Calculated properties

1. Ag2SnS2Te in Cmc2_1, No. 36, +0.5% uniaxial strain along [100]: SCAN0 theoretical min. direct gap 1.993 eV
2. Y3LuSc2O9 in P3m1, No. 156, on the lattice of La3LuSc2O9: DD-PBE0 theoretical min. direct gap 5.572 eV
3. C4OS5 in Pc, at 2 GPa: HSE12s theoretical min. direct gap 2.222 eV, hole effective mass m_h* harmonically averaged over directions 1.434 mₑ
4. LaHfSbO6 in P312, No. 149, -1% biaxial strain in the (11-20) plane: PBEsol0 theoretical min. direct gap 5.871 eV, median optical excitation energy 11.52 eV
5. C6H9AlF3NO in P2_1/c, No. 14: RS-DDH theoretical min. direct gap 6.727 eV
6. Sc6YGaN8 in C2, No. 5: DFT (LDA) theoretical min. direct gap 0.227 eV
7. ZnTe in F-43m, +2.4% shear strain between [110] and [001]: hybrid DFT (HSE06) theoretical min. direct gap 2.071 eV, hole effective mass m_h* harmonically averaged over directions 0.252 mₑ, elastic strain energy 1.672 meV atom⁻¹, shearing stress (τ) 0.768 GPa; vs experiment: unstrained ZnTe (F-43m): band gap = 2.2 eV (approximate); unstrained ZnTe (zincblende, F-43m): hole mass = 0.6 m_e
8. PbSb2O6 in P-31m: PBE0@PBE theoretical min. direct gap 4.242 eV
9. CS2 (carbon disulfide) in P4_2/mnm, No. 136: HSE06+D3 theoretical min. direct gap 4.065 eV
10. Tl4CdHgSe4 in P2/m, No. 10: DFT (r2SCAN) theoretical min. direct gap 1.251 eV
11. Ca2Al3GaSe8 in Pm, No. 6: DD-RSH-CAM theoretical min. direct gap 4.189 eV
12. ZrSn3SSe7 in Cm, No. 8: SCAN+rVV10 (remark: doubtful: the gap is so narrow that the bands may be crossed or inverted) theoretical min. direct gap 0.490 eV
13. Cd4S2SeTe in P3m1, No. 156: AM05 (remark: doubtful: the gap is so narrow that the bands may be crossed or inverted) theoretical min. direct gap 0.032 eV
14. Al7PSb6 in I-4m2, No. 119: r2SCAN+rVV10 theoretical min. direct gap 1.132 eV
15. Al3GaP4S12Se4 in P1, No. 1, +1% biaxial strain in the (001) plane, other dimensions held: hybrid DFT (HSE06) theoretical min. direct gap 3.321 eV
16. tetragonal CHN, at 4 GPa: M05-2X theoretical min. direct gap 10.89 eV